TaI2Cl2 [Immm] by r2SCAN+rVV10 -> bulk modulus 18 GPa
Ge2 Mg1 Te3 [Immm, no. 71] by r2SCAN+rVV10 -> electrons per atom (filled shells, Ge 4s) 1.9, band centre from the valence band top (filled shells, Ge 4s) -7.52 eV, electrons per atom (filled shells, Ge 4p) 2.1, electrons per atom (filled shells, Te 5s) 1.8, band centre from the valence band top (filled shells, Te 5s) -11.46 eV, electrons per atom (filled shells, Te 5p) 4.5
Ba1 Cu4 O17 P4 Ti1 [P4212, no. 90] by r2SCAN -> mean electron effective mass 9.50 electron masses
TiCoNiIn [F-43m] by r2SCAN -> site moments (Co) 1.53 μB, site moments (Ni) 0.54 μB
As1 Mn1 O6 Pd1 [C2/c, no. 15] by r2SCAN+U -> formation energy -1.26 eV per atom
Cu1 F6 Pd1 Zn1 [P-31c, no. 163] by r2SCAN -> formation energy -1.91 eV per atom
NaTlOsCl6 [C2] by r2SCAN+rVV10 -> sizes of spin moments (with spin-orbit coupling, Os) 1.08 μB
Sc1 Y1 [Pmma, no. 51] by r2SCAN -> elastic constant (C11) 91.3 GPa, elastic constant (C12) 20.1 GPa, elastic constant (C13) 23.8 GPa, elastic constant (C22) 89.8 GPa, elastic constant (C23) 34.7 GPa, elastic constant (C33) 89.0 GPa
Ca2 Cu5 Zn12 [R-3m, no. 166] by r2SCAN -> states at the Fermi level 0.30 per eV per atom
Hf1 O7 Si2 Sr1 [C2, no. 5] by r2SCAN shifted to the HSE06 gap -> refractive index at long wavelengths 1.73, electronic permittivity 3.00, refractive index at 589 nm 1.75, birefringence at long wavelengths 0.042, birefringence at 589 nm 0.044, Abbe number 61
La3Mg7Cu4 [C2/m] by r2SCAN -> interband ε2 (0.5 eV) 99, interband ε2 (0.75 eV) 63, interband ε2 (1 eV) 46, interband ε2 (1.25 eV) 34, interband ε2 (1.5 eV) 23, interband ε2 (2 eV) 14
Ba(OH)2·3H2O [Pnma, no. 62] by r2SCAN with spin–orbit coupling -> valence spin splitting 0.00 meV, valence spin splitting coefficient α 0.00 eV Å, conduction spin splitting 0.00 meV, conduction spin splitting coefficient α 0.00 eV Å
La4BiAsS2 [P2/m] by r2SCAN+rVV10 -> formation energy -1.98 eV per atom
SrTeSe2 [Pm] by r2SCAN+rVV10 shifted to the HSE06 gap -> refractive index at 589 nm (at 20° from a) 2.74, refractive index at 589 nm (at 18° from c) 3.41, refractive index at 589 nm (along b) 5.03
Cl6 K5 Na1 [C2/m, no. 12] by r2SCAN+rVV10 -> formation energy -2.25 eV per atom
Au1 Hf4 N2 S1 [P-6m2, no. 187] by r2SCAN -> volume 15.1 Å³ per atom
Ba8 In2 Pt1 [C2/m, no. 12] by r2SCAN -> electrons per atom (filled shells, Ba 5p) 6.0, band centre from the Fermi level (filled shells, Ba 5p) -14.54 eV, electrons per atom (filled shells, Pt 5d) 9.5, band centre from the Fermi level (filled shells, Pt 5d) -3.17 eV, electrons per atom (filled shells, In 5s) 1.7, band centre from the Fermi level (filled shells, In 5s) -5.01 eV
Bi1 Ca1 La1 O1 [P4/nmm, no. 129] by r2SCAN+rVV10 -> sunlight absorbed by an opaque piece 70 %, daylight through a 10 nm film 51 %, width of hyperbolic range 0.00 eV, mean interband ε2 from 800 to 2500 nm 2.8
As1 C1 Cr1 Na2 O7 [P21/m, no. 11] by r2SCAN+U shifted to the HSE06 gap -> refractive index at long wavelengths 1.65, electronic permittivity 2.73, refractive index at 589 nm 1.67, birefringence at long wavelengths 0.105, birefringence at 589 nm 0.112, Abbe number 43
As2 Cs5 Pd1 [P63/mmc, no. 194] by r2SCAN+rVV10 -> states at the Fermi level 0.60 per eV per atom
F1 Te1 Y1 [P4/nmm, no. 129] by r2SCAN -> electron density of states mass 0.77 m_e, effective density of conduction states at 300 K 1.7e+19 per cm³, distance to the next conduction band 0.95 eV, hole mass 0.51 m_e, hole density of states mass 2.3 m_e, effective density of valence states at 300 K 8.7e+19 per cm³
Rb2Li3Cl5 [Immm] by r2SCAN shifted to the HSE06 gap -> refractive index at 589 nm (along a) 1.61, refractive index at 589 nm (along b) 1.62, refractive index at 589 nm (along c) 1.61
Br2 F1 K1 Sn1 [P21/m, no. 11] by HSE06 -> calculated band gap 3.69 eV
tetragonal NbO(PO4) by r2SCAN -> distance to the next valence band 0.00 eV